Calculated properties

Calculations on Ba₄Bi₂S [C2/m] with r2SCAN+rVV10 yield a mean Bader atomic volume of barium of 31.9 Å³, a mean Bader atomic volume of bismuth of 59.1 Å³ and a mean Bader atomic volume of sulfur of 36.4 Å³. Calculations on SrCeAsP [R3m] with r²SCAN yield a r2SCAN Eg w/o SOC of 0.77 eV.